Computed values

compound & space group & functional & bulk elastic modulus [GPa] \\
\hline
ordered Mg$_2$Si$_{0.5}$Ge$_{0.5}$ & P4/mmm, #123 & r2SCAN & 58 \\